ZnAlON (120) surface (Pca2_1), outermost layer ZnAlON, subsurface ZnAlON, from the bulk band edges / r2SCAN / valence band maximum below the vacuum level: 6.16 eV
TiS2 (R-3m), (0001) surface, ending in S over Ti, from the bulk band edges / r2SCAN+rVV10 / valence band maximum below the vacuum level: 6.08 eV
Ba2SnS3F2 (Pnma), (111) surface, ending in half a plane of S over half a plane of S, half a plane of Sn, half a plane of S and Sn, from the bulk band edges / HSE06 / valence band maximum below the vacuum level: 6.62 eV
CrF3 (10-14) surface (R-3c), outermost layer a half layer of CrF, subsurface F, from the bulk band edges / r2SCAN+U / valence band maximum below the vacuum level: 10.20 eV
Sr6GaN5 (0001) surface (P6_3/mcm), outermost layer a half layer of Sr, subsurface 2 N, from the bulk band edges / r2SCAN (remark: The ionisation energy lies outside the usual range, so it may be wrong) / valence band maximum below the vacuum level: 2.32 eV
MgZn3S4 (010) surface (Pm), outermost layer Zn2S2, subsurface MgZnS2, from the bulk band edges / HSE06 / valence band maximum below the vacuum level: 7.03 eV
BaAg2CuV2O8 (001) surface (P-1), outermost layer a half layer of Cu, subsurface O, O, Ag, O, V, O and Ba, from the bulk band edges / HSE06 / valence band maximum below the vacuum level: 6.68 eV
CdZn2O3 (Cc), (33-1) surface, ending in O over CdZn2O, from the bulk band edges / r2SCAN / valence band maximum below the vacuum level: 6.01 eV
Al2WO6 (11-20) surface (P-31m), outermost layer 3 O, subsurface Al2W, from the bulk band edges / r2SCAN / valence band maximum below the vacuum level: 8.05 eV
Hg2ZnS3 (110) surface (Cmc2_1), outermost layer HgZnS, subsurface S, from the bulk band edges / HSE06 / valence band maximum below the vacuum level: 6.23 eV
double perovskite Mn2CrSbO6 (101) surface, outermost layer O, subsurface O and O, from the bulk band edges / r2SCAN+U / valence band maximum below the vacuum level: 6.03 eV
MgFeF4 (Cmmm), (110) surface, ending in F over Mg, from the bulk band edges / r2SCAN+U / valence band maximum below the vacuum level: 6.17 eV
Rb2CuBr3 (Pnma), (013) surface, ending in Cu over Rb, from the bulk band edges / r2SCAN+rVV10 / valence band maximum below the vacuum level: 4.08 eV
Ga2SnTe (110) surface (I-42d), outermost layer Ga2SnTe, subsurface Ga2SnTe, from the bulk band edges / HSE06 / valence band maximum below the vacuum level: 4.71 eV
C2H2AgClN2S2 (010) surface (P2_12_12_1), outermost layer H, subsurface S, N and C, from the bulk band edges / r2SCAN+rVV10 / valence band maximum below the vacuum level: 5.61 eV
Sr3ZnCoO6 (001) surface (C2/c), outermost layer O, subsurface SrZn, from the bulk band edges / HSE06 / valence band maximum below the vacuum level: 5.23 eV